DFT results

compound	space group	measured	method	static permittivity
α-RbN3	I4/mcm	-	r2SCANh	5.2
brannerite-type MgV2O6	C2/m, monoclinic	-	DFT-r2SCAN	14.2
Mg2HgTe3	Imm2, orthorhombic	-	HSEsol	9.9
AgInGeSe4	I-4, tetragonal	-	r2SCAN+rVV10	10.8
Sm2Ge2O7	C2/m, monoclinic	-	DFT-HSE06	10.9
Sr3GeO5	I4cm, tetragonal	-	DFT-r2SCAN	21.2
Gd3Ga5O12	Ia-3d, cubic	static permittivity = 12.08 (garnet, single crystal, 298 K)	r2SCAN, with HSE06's ε∞	12.8
Mg2GaSbN4	Pc	-	DFT-r2SCAN	9.1